formula  functional  remark  result
K on InAlAs2(001)  r²SCAN with HSE06 band edges  this method failed a lab check: a barrier's change between two contacts on one III–V crystal; this method failed a lab check: a barrier's change between two nitrides or other such compounds on Si or Ge  electron injection barrier 0.76 eV; hole injection barrier 0.60 eV
amorphous Ti0.7Si0.3O1.22N0.52 on 4H-SiC  r²SCAN with hybrid band edges  a learned potential made the glass; this method failed a lab check: barrier for electrons  barrier height for electrons going from 4H-SiC to Ti0.7Si0.3O1.22N0.52 -0.387 eV
ScSb in contact with Si (111)  r²SCAN with HSE06 band edges  this method failed its lab check  electron injection barrier 0.27 eV; hole injection barrier 0.85 eV
RhSi in contact with AlGaN2 (0001)  r²SCAN with HSE06 band edges  this method failed its lab check  electron injection barrier 1.43 eV
a-Al0.8Ga0.2O1.5/4H-SiC interface  r²SCAN with hybrid band edges  a learned potential made the glass; this method failed a lab check: barrier for electrons  barrier height for electrons going from 4H-SiC to Al0.8Ga0.2O1.5 0.392 eV
TaN (10-10) [P-6m2]/Bi4Si3O12 (110) [I-43d] contact  r²SCAN+rVV10 with HSE06 band edges  this method failed a lab check: a barrier's change between two metals on one substrate  electron injection barrier 1.54 eV
Ta2GaC (0001) [P6_3/mmc]/Bi2SiO5 (110) [Cmc2_1] contact  r²SCAN+rVV10 with HSE06 band edges  this method failed a lab check: a barrier's change between two metals on one substrate  electron injection barrier 0.87 eV
CuS2 (100) [Pa-3]/Pb2ZrTiO6 (110) [I4mm] [perovskite (100)] contact  r²SCAN+rVV10 with HSE06 band edges  this method failed a lab check: a barrier's change between two metals on one substrate  electron injection barrier 2.77 eV
BaNb7O9 (001) [P4/mmm]/PbF2 (111) [Fm-3m] contact  r²SCAN+rVV10 with HSE06 band edges  this method failed a lab check: a barrier's change between two metals on one substrate  electron injection barrier 0.66 eV
1L-BiOCl supported on Pb (100)  r²SCAN+rVV10 with HSE06 band edges  this method failed a lab check: a barrier's change between two contacts, against spectra  electron injection barrier -0.414 eV
Gd in contact with In2AsP (001)  r²SCAN with HSE06 band edges  this method failed a lab check: a barrier's change between two contacts on one III–V crystal; this method failed a lab check: a barrier's change between two nitrides or other such compounds on Si or Ge; 4f levels left out  electron injection barrier -0.18 eV; hole injection barrier 0.93 eV
Co (0001) [P6_3/mmc]/BP (111)B [F-43m] contact  r²SCAN+rVV10 with HSE06 band edges  this method failed a lab check: a barrier's change between two metals on one substrate  electron injection barrier 0.82 eV; hole injection barrier 1.13 eV
MgCu2 (111) [Fd-3m]/CaAgAs (10-10) [P-62m] contact  r²SCAN+rVV10 with HSE06 band edges  this method failed a lab check: a barrier's change between two metals on one substrate  electron injection barrier 0.12 eV; hole injection barrier -0.06 eV
Mo3Te4 (01-12) [R-3]/PbS (110) [Fm-3m] contact  r²SCAN+rVV10 with HSE06 band edges  this method failed a lab check: a barrier's change between two metals on one substrate  electron injection barrier 0.20 eV
LaTe (100) [Fm-3m]/Bi4Ge3O12 (100) [I-43d] contact  r²SCAN+rVV10 with HSE06 band edges  this method failed a lab check: a barrier's change between two metals on one substrate  electron injection barrier 0.39 eV
Lu in contact with InGaAs2 (110)  r²SCAN with HSE06 band edges  this method failed a lab check: a barrier's change between two contacts on one III–V crystal; this method failed a lab check: a barrier's change between two nitrides or other such compounds on Si or Ge  electron injection barrier -0.14 eV; hole injection barrier 0.66 eV
monolayer Bi2Se3 on Pt(110)  r²SCAN+rVV10 with HSE06 band edges  the sheet didn't stay whole; this method failed a lab check: a barrier's change between two contacts, against spectra  electron injection barrier -0.657 eV
HfTe2 (0001) [P-3m1]/PbS (110) [Fm-3m] contact  r²SCAN+rVV10 with HSE06 band edges  this method failed a lab check: a barrier's change between two metals on one substrate  electron injection barrier 0.29 eV; hole injection barrier 0.01 eV
a-Sr0.9Si0.1O1.1/4H-SiC interface  r²SCAN with hybrid band edges  a learned potential made the glass; this method failed a lab check: barrier for electrons  barrier height for electrons going from 4H-SiC to Sr0.9Si0.1O1.1 -0.13 eV
C49-TiSi2 in contact with Ga2AsP (001)  r²SCAN with HSE06 band edges  this method failed a lab check: a barrier's change between two contacts on one III–V crystal; this method failed a lab check: a barrier's change between two nitrides or other such compounds on Si or Ge  electron injection barrier 1.23 eV; hole injection barrier 0.58 eV
TbZn (110) [Pm-3m]/La2SiO5 (100) [P2_1/c] contact  r²SCAN+rVV10 with HSE06 band edges  this method failed a lab check: a barrier's change between two metals on one substrate; 4f levels left out  electron injection barrier 1.47 eV
Ir(111) on SiO2(111) (α-cristobalite structure)  r²SCAN+rVV10 with HSE06 band edges  -  electron injection barrier 3.71 eV
TaN in contact with Cd2SeTe (110)  r²SCAN with HSE06 band edges  this method failed a lab check: a barrier's change between two contacts on one III–V crystal; this method failed a lab check: a barrier's change between two nitrides or other such compounds on Si or Ge  electron injection barrier -0.03 eV; hole injection barrier 1.13 eV
CoGa3 in contact with Cd2SeTe (001)  r²SCAN with HSE06 band edges  this method failed its lab check  electron injection barrier -0.13 eV